Computed values

[PBE0-D3(BJ)/SMD//B3LYP-D4] aqueous-phase reaction between H2O and Si(OH)3(OSiF3) forming SiF3(OH) and Si(OH)4, 1 M undissociated species in pure water, implicit solvent only (remark: checked against only a few measurements): free energy of reaction ΔGr (T = 25 °C) = -0.2 kJ mol⁻¹